formula; system; method; remark; result
glassy Zr2Al2O7; reaction Al-O + H2 → Al-H + H-O of one molecule with one Al-O bond, at one 1.83 Å bond picked as typical, with the attacked Al bonded to 5 O, and the leaving O to 2 Al and 1 Zr at angles of 105° and 152° to the bond, at the transition state; r²SCAN+rVV10; "a learned potential made the glass; other bonds change too"; "Bader atomic charge Q of the attacked aluminum centre 2.48 e; leaving O Bader charge -1.46 e; Bader effective charge of the attacking H atom from the molecule -0.54 e; Bader charge on the transferred H atom 0.38 e"
amorphous Al3O3N; reaction Al-N + H2 → Al-H + H-N of one molecule with one Al-N bond, at one 1.89 Å bond picked as typical, with the attacked Al bonded to 1 O and 3 N, and the leaving N to 4 Al at angles of 82°, 88° and 114° to the bond, before the molecule comes; r²SCAN+rVV10; a learned potential made the glass; "Bader atomic charge Q of the attacked aluminum centre 2.41 e; leaving N Bader charge -2.39 e"
glassy LaAlO3; reaction Al-O + CH3OH → Al-OCH3 + H-O of one molecule with one Al-O bond, at one 1.72 Å bond picked for a low transition state, with the attacked Al bonded to 4 O, and the leaving O to 1 Al and 2 La at angles of 103° and 143° to the bond, with the molecule beside it, before it reacts; r²SCAN+rVV10; "a learned potential made the glass; other bonds change too"; "Bader atomic charge Q of the attacked aluminum centre 2.46 e; leaving O Bader charge -1.49 e; net atomic charge of the molecule's O from Bader analysis -1.25 e; Bader charge on the transferred H atom 0.66 e"